With DFT (r2SCAN), we obtain for AuCa4 (space group Fdd2, No. 43) an ε2 at 3 eV excluding the intraband (Drude) term of 1.6 and an ε2 at 5 eV excluding the intraband (Drude) term of 2.3. Calculations on GaRhRuNb (space group I-4m2, No. 119) with DFT (r2SCAN) yield a color coordinate L* of 79, a colour parameter a* of 0.00, a CIE b* of -5 and a CIELAB chroma C* of 5. With hybrid DFT (HSE06), we obtain for VSnTlCl6 (space group P312, No. 149) a size of the largest magnetic moment inside any vanadium atomic sphere of 1.77 μ_B. With DFT (r2SCAN), we obtain for CaAlCmO4 (space group I4mm, No. 107) an E(VB) − E(VB−1) in the spin channel of the valence-band maximum of 0.04 eV.